Within PBEsol, the RuIr(11-20) surface (P-6m2) (thickness t = 9.6 Å) is found to have a work function φ of 4.87 eV.

The (001) surface of thenardite (Na2SO4) (Fddd) (12.5 Å film) was studied in HSE06@PBE, where its calculated E_g equals 6.46 eV.

Within PBE, Y2ScAl3N6 (Pmmm) is found to have an average volume per atom of 11.5 Å³ per atom.

Sn3SbAs2 (Immm) was studied in PBE, where its mean nearest-neighbour (NN) distance of antimony for a coordination number of 6 equals 3.046 Å.

A sheet of beta-GaSe (P63/mmc) (3 layers) was studied in LDA, where its CBM depth below vacuum equals 4.45 eV. In experiments on GaSe (phase not stated), the electron affinity is 3.35 eV.

A 2D form of α-tin(II) oxide (P4/nmm) (N = 2 layers) was studied in LDA, where its ionization energy equals 4.80 eV. In experiments on SnO (P4/nmm), the ionisation energy is 4.65 eV (film, p-type, measured in air, photoelectron spectroscopy in air).

Within r2SCAN, a thin film exposing the (001) face of AlN (aluminium nitride) (thickness ≈ 8 Å, Ga substituted for the outermost Al) is found to have an ionization energy of 4.25 eV.

Within revPBE, bcc Fe (Im-3m) is found to have a mean density of states in a window of roughly ±0.4 eV centred on E_F of 0.916 states/eV per atom, a degree of spin polarisation around E_F of 33.85 % and a highest spin magnetic moment among all atomic sites of 2.226 μ_B. In experiments on Fe (Im-3m), the ordered moment is 2.2 μB (bcc, for Fe, 0 K, neutron diffraction).